Computed values

* α-cristobalite SiO₂(101) slab with single (Q3) silanols at a coverage of 4.9 nm⁻², N atom (in a molecule with no bond to the surface; bonded to 3 C and Al) of intact adsorbed AlH3(NMe3), surface coverage 0.61 nm⁻²: PBEsol ΔSCF on r2SCAN+rVV10 geometries (remark: its lab check passed, but had no case like this) N 1s core-level binding energy (CLBE, from the surface's pre-adsorption vacuum level, aligned to one measured peak) 406.86 eV
* BN in F-43m, no. 216, S_N–V_B complex, charge +1, spin 1/2, about Cs symmetry, nucleus: B with 4 N at 1.55 to 1.58 Å, 1.55 Å from the atom with the most spin, mean of 2 alike: HSE (remark: may be spin-contaminated; in a test radical the isotropic part was over 25% off the all-electron value) A(¹¹B) principal value (smallest in magnitude) -10.9 MHz, intermediate-magnitude principal value of the ¹¹B hyperfine tensor -18.0 MHz, largest-magnitude principal value of A(¹¹B) -20.4 MHz, core-polarization contribution to the ¹¹B isotropic hyperfine coupling constant 1.48 MHz
* wurtzite AlN in P6₃mc, no. 186, B_Al–Ca_Al complex, charge +1, spin 1, about C1 symmetry, nucleus: Al with 4 N at 1.84 to 1.92 Å, 1.88 Å from the atom with the most spin: DD-PBE0 on HSE06 geometries (remark: the isotropic part lacks core polarization) isotropic ²⁷Al HFCC -25.8 MHz, axial part b of the aluminum-27 hyperfine interaction (A∥ = A_iso + 2b) 1.07 MHz
* P solute at the Σ9 (114)[1-10] STGB in fcc Cu, solute in place of Cu, solute density per area 0.92 nm⁻²: LAK + Landauer transport (remark: the same calculation in r2SCAN missed its lab check on pure metals' clean boundaries; a lower structure may exist; may not be converged) solute-induced increase in specific grain boundary resistance 0.086 fΩ m², area-normalized resistance 0.208 fΩ m², R̄ 19.0 %, Landauer conductance per unit area 0.9144 ×10¹⁵ S/m²
* amorphous Ga-Zn oxide (Ga:Zn = 2:1), O atom (neighbours Ga at 1.84 Å (which has 4 O), Ga at 1.87 Å (4 O), Zn at 2.06 Å (2 O); 3.32 Å from the defect) at an O vacancy (charge 0; the missing O was bonded to 2 Ga and 2 Zn; nearest metals Zn at 1.6 Å, Zn at 1.6 Å, Ga at 1.9 Å, Ga at 2.5 Å and Ga at 3.5 Å), 1 eV broadening, energy scale calibrated to ZnO's measured peak: r2SCAN with a full core hole (remark: not checked against measurements; a learned potential made the glass) O K-edge absorption cross section at the 1st of 3 peaks 1.27 Mb, peak absorption cross section at the oxygen K edge (2nd peak out of 3) 0.95 Mb, O K-edge XANES intensity at the top of peak 3 of 3 (as a cross section) 0.39 Mb
* gas-phase ligand exchange between BHCl₂ and SiH₄ to form BH₂Cl and SiH₃Cl: ωB97X-D3(BJ) length of the newly formed Si–Cl bond in the second product 2.05 angstrom, MBO of the newly formed Si–Cl bond in product 2 1.13, q_Hirshfeld(Si) in product 2 0.34 e
* W(NtBu)2(NMe2)2 adsorbed on a free monolayer of WS2, intact molecule, surface coverage 0.72 nm^-2: r2SCAN+rVV10 (remark: not checked against measurements) adsorption energy, defined as E(adsorbate/surface) − E(surface) − E(free adsorbate) -0.84 eV
* hydroxylated m-HfO₂(-111) surface (OH coverage: 2.3 nm⁻² terminal, 2.3 nm⁻² bridging), band of the symmetric Mo-F stretch of F bonded to Mo (one mode per cell) at the reacting site after the step O-H* + MoF6 → O-MoF5* + HF, cell area 1.3 nm²: r2SCAN+rVV10 (remark: not checked against measurements; other bonds also changed, which the equation doesn't show; the product may have lower forms) infrared band strength per cell for out-of-plane polarisation 70 km/mol
* cleavage of the Si–O bond in the cluster model Si(NH₂)₂(OH)–OSiH₃ of silicon oxynitride by HF with HCl in water, explicit solvation by 3 extra waters, 1 molar etchant in preassociated form, associative channel: r2SCAN-D4/SMD//B3LYP-D4 (remark: this method missed its lab check) TS4 Gibbs free energy w.r.t. reactants at infinite separation (Si–O bond making, 25 °C) -85.4 kJ/mol, free energy of the adduct INT4 relative to the isolated reactants at 25 °C -104.1 kJ/mol, Gibbs energy change from the separated reactants to the fifth intermediate (adduct) at 25 °C -91.6 kJ/mol, G(Int6, adduct) − G(separated reactants) at 25 °C -79.2 kJ/mol, Gibbs energy of the seventh transition state relative to the separated reactants, Si-O breaks, 25 °C -71.5 kJ/mol, G(product complex) − G(separated reactants) at 25 °C -103.6 kJ/mol
* amorphous Ga2O3, Ga atom (with a share of the trapped electrons; neighbours O at 1.87, 1.89 and 1.92 Å; nearest metal Ga at 2.46 Å; 1.53 Å from the defect) at an O vacancy (charge 0; the missing O was bonded to 3 Ga; nearest metals Ga at 1.4 Å, Ga at 1.5 Å, Ga at 2.8 Å, Ga at 3.2 Å and Ga at 3.3 Å): LAK on r2SCAN geometries (remark: such values missed their lab check; a learned potential made the glass) quadrupole interaction constant C_Q of the ⁷¹Ga nucleus 16.5 MHz, EFG tensor asymmetry 0.76
* dissociation of adsorbed CH₃OH into adsorbed CH₃O and H on the Rh(111) surface precovered with 1.9 MeCp ligands per nm², surface cell area 1.57 nm²: harmonic transition-state theory on r2SCAN+rVV10//rev-vdW-DF2 (remark: the same calculation in rev-vdW-DF2 missed its lab check on clean surfaces' barriers; any barrier to entering the layer is left out; the slab's lower magnetic state isn't used) log₁₀ of the reaction probability per gas-surface collision at 300 °C, without blocking by the layer -2.2
* the first intermediate in the aqueous cleavage of the Ge-Si bond of Ge(OH)3-SiH3 (a cluster model of SiGe) by NH2O⁻, 3 further explicit waters, etchant at 1 mol/L, associative path; at this point: adduct: ωB97M-V/SMD//B3LYP-D4 Wiberg bond index of the Ge–Si bond to the leaving group 0.89, q_IAO(central Ge) 1.30 e, charge of the departing Si atom in the intrinsic atomic orbital basis 0.36 e
* β-Si₃N₄(0001) surface with 6.0 NH₂ and 6.0 NH groups per nm², Cl atom (bonded to Ta) of intact adsorbed TaCl5, surface coverage 0.67 nm⁻²: PBEsol ΔSCF on r2SCAN+rVV10 geometries (remark: not checked against measurements; a bond of the surface opens) Cl 2p3/2 core-level shift vs. the mean of the 5 Cl atoms bonded to Ta in gas-phase TaCl₅ -4.47 eV
* hafnon (HfSiO₄), Ni_Hf center, q = -1, S = 3/2, approximate Cs symmetry: r2SCAN on HSE06 geometries net unpaired spin on all hafnium atoms combined 0.01 electrons, net unpaired spin on all nickel atoms combined 2.07 electrons, net unpaired spin on all oxygen atoms combined 0.91 electrons, net unpaired spin on all silicon atoms combined 0.02 electrons
* a Si vacancy near the interface of SiO2 on the polar faces of 4H-SiC (model 3), 3.2 Å into the 4H-SiC from interface 1, the Si face, (0001), of 4H-SiC against SiO2, at a site bonded to 4 C: HSE (remark: one site in one model) net spin moment of the cell at charge -4 0.00 Bohr magnetons, nearest C–C spacing across the vacancy for q = -4 3.34 angstrom
* amorphous oxide of In and Ga in the atomic ratio 1:5, Ga atom (with a share of the trapped electrons; neighbours O at 1.94, 1.95, 1.99 and 2.14 Å; nearest metal Ga at 2.44 Å; 1.71 Å from the defect) at an O vacancy with one H 3.0 Å away (charge -1; as H on metal; the missing O was bonded to 3 Ga; the metals nearest to the vacant site are Ga at 1.4 Å, Ga at 1.7 Å, Ga at 2.2 Å, Ga at 3.5 Å and Ga at 3.5 Å): LAK on r2SCAN geometries (remark: such values missed their lab check; a learned potential made the glass; metals trap two of the electrons, and in HSE06 such forms are almost never as stable as charge +1; includes a lasting rearrangement of the glass) quadrupole interaction constant C_Q of the ⁷¹Ga nucleus -24.0 MHz, EFG tensor asymmetry 0.79
* Nb in place of one Ta atom 2.2 Å below the Ta(110) surface: rev-vdW-DF2 vertical position of Nb above the clean surface's outermost atoms -2.25 angstrom, Nb displacement from the ideal lattice site 0.01 angstrom, closest niobium–tantalum contact distance 2.76 angstrom, atoms-in-molecules (AIM) charge of niobium 0.14 e, maximum host-atom displacement 0.03 angstrom
* amorphous 1:3:2 indium-gallium-zinc oxide, O atom (bonded to 1 In and 2 Zn; 3.12 Å from the defect) at an O vacancy with one H 2.2 Å away (charge -1; as H on metal; the missing O was bonded to 3 Ga; the metals nearest to the vacant site are Ga at 1.6 Å, Ga at 1.6 Å, Ga at 2.5 Å, Ga at 3.2 Å and Ga at 3.3 Å): r²SCAN (remark: such values missed their lab check; a learned potential made the glass; metals trap two of the electrons, and in HSE06 such forms are almost never as stable as charge +1) ¹⁷O quadrupole coupling constant (C_Q) 3.54 MHz, EFG tensor asymmetry 0.24
* antipolar orthorhombic (Pbca) HfO₂ doped with 12.5 cat.% Ce, epitaxially strained to the (111) plane of the polar phase at -2% biaxial strain, in its own lowest-energy orientation, single Hf₂₈Ce₄O₆₄ SQS: HSE06 on r2SCAN+rVV10 geometries (remark: not checked against measurements) calculated bandgap energy (counting any defect levels) 4.10 eV
* bare (110)-oriented NiAl surface, ordered monolayer of the thiol C12H23F3S (R-SH → RS* + ½ H2, R = 12,12,12-trifluorododecyl): BEEF-vdW on rev-vdW-DF2 geometries (remark: this kind of calculation missed its lab check) surface density that minimises the energy per adsorbed molecule (2.89, 3.46 and 4.33 compared) 3.46 molecules/nm²
* Mo₂C in Pbcn, no. 60, diffusion of interstitial N, at rest: N in a C site, C expelled, highest 3D-diffusion saddle, N with 4 Mo neighbours, host C off lattice sites: r²SCAN (remark: rough, from a coarse k-mesh) defect relaxation volume 11.6 Å3
* amorphous In-Ga oxide (In:Ga = 2:1), O atom (bonded to 4 In; 2.41 Å from the defect) at interstitial H (charge +1; as a hydroxyl; nearest metals Ga at 2.2 Å, Ga at 2.5 Å, In at 2.7 Å, In at 2.8 Å and Ga at 2.8 Å): r²SCAN (remark: such values missed their lab check; a learned potential made the glass) ¹⁷O quadrupole coupling constant (C_Q) 2.61 MHz, EFG tensor asymmetry 0.43
* clean nickel (111) surface, ordered monolayer of the thiol C12H26S (R-SH → RS* + ½ H2, R = dodecyl): BEEF-vdW on rev-vdW-DF2 geometries (remark: this kind of calculation missed its lab check; at one density or more, not fully relaxed) surface density that minimises the energy per adsorbed molecule (3.85, 4.81 and 5.5 compared) 4.81 molecules/nm²
* an As dangling bond (backed by two Ga) with added SH near the interface of Al2O3 on As-terminated GaAs(001), 0.7 Å into the GaAs from interface 1, the upper As-terminated (001) face of GaAs against Al2O3: TASK (remark: one site in one model; one charge is only metastable; a lower structure may be missing; the passivant also bonds to other atoms; the passivant doesn't stay bonded at the defect; the defect moves or rebonds away from this site; the same calculation in HSE06 missed its lab check) thermodynamic charge-state transition energy (+2/0) from the valence band top of GaAs -0.57 eV